Computed values

BaYFe$_{2}$O$_{5}$ [Pmma] by r²SCAN+U => magnetic moment 0.0 μ_B/atom
ThB$_{12}$ [Fm$\bar{3}$m] by r2SCAN => magnetic moment 0.0 μ_B/atom
Ti5VIr2 [P-4m2] by r2SCAN => magnetic moment 0.0 μ_B/atom
NaEuGaF$_{6}$ [P3] by r²SCAN+rVV10 (remark: the magnetic order is undecided) => magnetic moment 0.8 μ_B/atom
Sc$_{4}$N$_{2}$S$_{3}$ [Pnna] by r2SCAN => magnetic moment 0.0 μ_B/atom
OsCl$_{5}$ [C2/m] by r2SCAN => magnetic moment 0.0 μ_B/atom
CuHg3Te4 [P-43m] by r2SCAN => magnetic moment 0.0 μ_B/atom
Ca$_{2}$Ti$_{5}$O$_{12}$ [C2/m] by r2SCAN => magnetic moment 0.0 μ_B/atom
Na$_{2}$TeO$_{3}$ [Cmc2$_{1}$] by r2SCAN => magnetic moment 0.0 μ_B/atom
NiTe$_{3}$ [R$\bar{3}$c] by r²SCAN+rVV10 => magnetic moment 0.0 μ_B/atom
Ca$_{3}$PbSe$_{4}$ [Pm$\bar{3}$m] by r²SCAN+rVV10 => magnetic moment 0.0 μ_B/atom
NaAu$_{3}$Ga$_{2}$ [P6/mmm] by PBE => magnetic moment 0.0 μ_B/atom
KVO$_{3}$ [Pbcm] by r²SCAN+U => magnetic moment 0.0 μ_B/atom
Sr$_{2}$OTe [P4/nmm] by r²SCAN+rVV10 => magnetic moment 0.0 μ_B/atom
HfNi$_{4}$Si [Cmmm] by r2SCAN => magnetic moment 0.0 μ_B/atom
PdSc2O2S2 [C2/m] by r2SCAN => magnetic moment 0.0 μ_B/atom